DFT results

Q: What does r²SCAN give for K3TcO2(CN)4 [P-1]?
A: The effective mass of electrons at an angle of 17° to [10−1] is 9.7 m_0, the effective mass of electrons at an angle of 3° to [101] is 21 m_0 and the effective mass of electrons (11° from the normal to the a–c plane) is 34 m_0.

Task: estimate the r2SCAN+U result for Mn2MgNa3O6 [P1, no. 1].
Answer: total magnetic moment per atom 0.00 μB/atom

Q: What does r²SCAN give for PdIr3La6 [P21/m, no. 11]?
A: The intraband plasma frequency is 1.96 eV, the rms band velocity at the Fermi level is 2.66 ×10⁵ m/s, the product of resistivity and mean free path is 36.5 ×10⁻¹⁶ Ω m², the lowest free-carrier plasma energy is 1.89 eV, the ħω_p (max) is 1.99 eV and the ρ × λ (best axis) is 34.3 ×10⁻¹⁶ Ω m².

Q: What does r²SCAN give for SrNiIrCu [R3m]?
A: The imaginary part of the dielectric constant due to interband transitions at 3 eV is 11 and the imaginary part of the dielectric constant due to interband transitions at 5 eV is 5.1.

Task: estimate the r²SCAN result for In3ScCa2 [Cmmm, no. 65].
Answer: real permittivity ε′ at 633 nm -1.7 and absorptive part ε_2 of the complex permittivity for 633 nm light 25

Task: estimate the r2SCAN shifted to the HSE06 gap result for scandium oxysulfide (Sc2O2S) [P63/mmc, no. 194].
Answer: n_o(589 nm) 2.44 and index of refraction along c at a wavelength of 589 nm 2.47

Q: What does r²SCAN give for MgAuIn [P-62m]?
A: The imaginary part of the dielectric constant due to interband transitions at 3 eV is 8.5 and the imaginary part of the dielectric constant due to interband transitions at 5 eV is 2.8.

Task: estimate the r²SCAN result for SnZn2La2 [Cmmm, no. 65] (remark: metallic, and in good metals electrons carry most of the heat).
Answer: ratio of bulk to shear moduli (K/G) 1.87, longitudinal elastic wave velocity (v_l) 3.93 km/s, v_t 2.19 km/s, average acoustic velocity 2.44 km/s, Debye temperature θ_D 247 K and minimum lattice thermal conductivity 0.53 W m⁻¹ K⁻¹